DFT results

| Compound | Case | Theory | Workfunction [eV] |
|---|---|---|---|
| SbVTe2Se2 | sheet | PBE | 5.01 |